Formula  Symmetry  System  Functional  Remark  Result
cubic Mo (molybdenum)  Im-3m  Pb_Mo at the unstable stacking fault along the 1/2[11-1] slip path on (112)  r2SCAN meta-GGA  not checked against measurements  E_seg at the site nearest the fault plane, negative for binding -1.162 eV
bare a-InGaZnO4  -  surface O atom (bonded to Zn, In and Ga; 2.3 Å below the adsorbate-free surface's top heavy atom) beside intact adsorbed SiMe3(NHSiMe3), θ = 0.86 nm⁻²  r2SCAN+rVV10  one small patch, and a learned potential made the glass; a bond of the surface opens  bond distance R(O–Zn) 1.98 Å; bond distance R(O–In) 2.07 Å; bond distance R(O–Ga) 2.09 Å